1. Ta_Hf near the a-HfO2/a-SiO2 interface, a-HfO2 side, 0.1 Å from interface 2, site with 7 O nearest neighbors: HSE (remark: one site in one model; a metastable level; includes a wider rearrangement of the stack; this method missed its lab check; includes rebonding) vertical level above valence band of amorphous HfO2 (charge -1 to 0) 1.68 eV, relaxation energy after the vertical transition (charge -1 to 0) 2.28 eV, mass-weighted displacement ΔQ between the charge states (0/-1) 16.2 amu^½ Å